DFT results

## diamond cubic silicon (#227), Cu-Zn pair (Cu_i–Zn_Si), M_tot = 1 μ_B at q = 0, M_tot = 0 μ_B at q = -1
HISS results
remark: this method missed its lab check
transition level above valence band (0/-1): 0.51 eV
transition level below conduction band (0/-1): 0.92 eV

## amorphous InGaZnO_x (In/Ga/Zn molar ratio 1/4/1), O atom (bonded to 2 In, 1 Ga and 1 Zn; 2.73 Å from the defect) at an O vacancy holding one H (charge -1; as H on metal; the missing O was bonded to 1 In, 2 Ga and 1 Zn; nearest metals Zn at 2.1 Å, In at 2.2 Å, Ga at 2.2 Å, Ga at 2.8 Å and Zn at 3.1 Å)
HSE06 on r²SCAN geometries results
remark: such values missed their lab check; a learned potential made the glass; it may ionize in a larger cell; metals trap two of the electrons, and in HSE06 such forms are almost never as stable as charge +1
quadrupole coupling C_Q of ¹⁷O: -2.15 MHz

## wurtzite aluminum nitride (#186), H-Mg pair (H_i–Mg_Al), charge 0, Cs symmetry, local vibrational mode: the 3rd highest of 3, a bend or wag of H across its bond to N
DFT (r2SCAN) results
share of the mode's kinetic energy (on the defect's H): 0.86
angle of the motion from the c axis (for the defect's H): 73 degrees

## reaction Zr(CH3O)(MeCp)(CH3)* → Zr(MeCp)(CH3)* + CH3O* on Al-terminated D023-ZrAl3(110)
RPBE//rev-vdW-DF2 results
activation barrier from the adsorbed reactant: 0.66 eV